{"formula": "2H-MoSe₂", "sg": "P6₃/mmc, No. 194", "case": "bromine on the selenium site (Br_Se)", "xc": "hybrid DFT (HSE06)", "remark": "a charge may not be stable; this method missed its lab check", "transition level above valence band (0/-1) [eV]": 1.36, "transition level below conduction band (0/-1) [eV]": 0.05}
{"formula": "diamond cubic Si", "sg": "Fd-3m", "case": "Re on Si's site, in its lowest form at each charge", "xc": "hybrid DFT (HSE06)", "transition level above valence band (0/-1) [eV]": 0.46, "pressure coefficient of the transition level's height above the valence band (0/-1) [meV/GPa]": -8, "pressure coefficient of the transition level's depth below the conduction band (0/-1) [meV/GPa]": -10, "expt.": "Si (Fd-3m): defect level below the conduction band 0.07 eV (single crystal, for Re, acceptor, DLTS)"}
{"formula": "an extra Ca atom in hydrogenated amorphous silicon carbide (SiC:H) with 42% H", "case": "mean over cells' lowest sites", "xc": "HSE06 on r²SCAN geometries", "remark": "not checked against measurements; the glass is a bond-switching model; a charge between them is left out, as it didn't stay on the guest", "transition level above valence band (+2/0) [eV]": 1.44}
{"formula": "CuAu-ordered Ga₀.₅Al₀.₅As", "sg": "P-4m2, No. 115", "case": "silicon on the arsenic site (Si_As), ordered alloy", "xc": "r²SCAN with HSE06 band edges", "remark": "may be too deep; only probably shallow; this method missed its lab check", "transition level above valence band (0/-1) [eV]": 0.10, "transition level below conduction band (0/-1) [eV]": 1.74}
{"formula": "trigonal LiNbO₃", "case": "chromium on the lithium site (Cr_Li)", "xc": "r²SCAN with HSE06 band edges", "remark": "less sure for a partly filled d or f shell; an unsure finite-size correction; a charge may not be stable; the host's gap is unsure; this method missed its lab check", "transition level above valence band (+5/+4) [eV]": 1.27, "transition level below conduction band (+5/+4) [eV]": 3.76}
{"formula": "monoclinic ZrO₂", "sg": "P2₁/c, No. 14", "case": "rhodium on the zirconium site (Rh_Zr), lowest-energy structure taken separately for each charge", "xc": "hybrid DFT (HSE06)", "remark": "not checked against measurements", "transition level above valence band (-1/-3) [eV]": 4.05, "pressure coefficient of the transition level's height above the valence band (-1/-3) [meV/GPa]": 23, "pressure coefficient of the transition level's depth below the conduction band (-1/-3) [meV/GPa]": -27}
{"formula": "V-on-W substitutional defect in freestanding 1L-WSe₂ (2H, biaxial strain ε = +2%)", "xc": "hybrid DFT (HSE06)", "remark": "depends on the cell's size; such values missed their lab check", "transition level above valence band (+1/0) [eV]": -0.09, "transition level below conduction band (+1/0) [eV]": 1.88, "transition level relative to the vacuum level (+1/0) [eV]": -5.65}
{"formula": "O interstitial in amorphous In-Zn-O (In:Zn = 1:1)", "case": "site with a peroxide configuration at q = 0, O–Zn and O–In bonds of 1.96 and 2.13 Å on one O and 1.92 and 2.35 Å on the other, respectively", "xc": "hybrid DFT (HSE06)", "remark": "a learned potential made the glass; not checked against measurements, and a related check on crystals missed; one site in one model", "transition level above valence band (0/-2) [eV]": 1.19}
{"formula": "ordered Ga₀.₁₂₅Al₀.₈₇₅N", "sg": "Cm, No. 8", "case": "antimony on the gallium site (Sb_Ga), ordered alloy", "xc": "hybrid DFT (HSE06)", "remark": "a charge may not be stable; the host's gap may be too narrow", "transition level above valence band (0/-1) [eV]": 4.69, "transition level below conduction band (0/-1) [eV]": 0.54, "transition level above valence band (-1/-2) [eV]": 4.80, "transition level below conduction band (-1/-2) [eV]": 0.43}
{"formula": "B-Nb₂O₅", "sg": "C2/c, No. 15", "case": "phosphorus on the niobium site (P_Nb)", "xc": "r²SCAN with HSE06 band edges", "remark": "a charge may not be stable; the host's gap is unsure; the carriers probably lie mostly on the host's atoms", "transition level above valence band (0/-2) [eV]": 3.93, "transition level below conduction band (0/-2) [eV]": 0.13}
{"formula": "o-HfO₂", "sg": "Pca2₁, No. 29", "case": "tungsten on the hafnium site (W_Hf), lowest-energy structure taken separately for each charge", "xc": "DD-r²SCAN", "remark": "not checked against measurements", "transition level above valence band (+1/0) [eV]": 3.73, "pressure coefficient of the transition level's height above the valence band (+1/0) [meV/GPa]": 14, "pressure coefficient of the transition level's depth below the conduction band (+1/0) [meV/GPa]": -3}
{"formula": "substitutional C on the S site in a freestanding puckered SnS monolayer", "xc": "r²SCAN+rVV10 with spin–orbit coupling", "remark": "such values missed their lab check", "transition level above valence band (+1/0) [eV]": 0.16, "transition level below conduction band (+1/0) [eV]": 1.62, "transition level relative to the vacuum level (+1/0) [eV]": -4.80, "transition level above valence band (0/-1) [eV]": 1.04, "transition level below conduction band (0/-1) [eV]": 0.75, "transition level relative to the vacuum level (0/-1) [eV]": -3.92}